First-principles data

Within r²SCAN, Ba2Cu2AsSbF2 [P4mm] is found to have an E_form of -1.89 eV atom⁻¹.
Ga5Al2P4Sb3 [R3m] was studied in AM05 (remark: doubtful: it includes the strain energy of another functional's geometry), where its E_form equals -0.20 eV atom⁻¹.